{"formula": "W₂Mo₂ZrHf", "sg": "Imm2, no. 44", "xc": "RPBE", "remark": "doubtful: it includes the strain energy of another functional's geometry", "enthalpy of mixing ΔH_mix from the F-43m end members HfZrW₄ and HfZrMo₄ [meV atom⁻¹]": 3.359}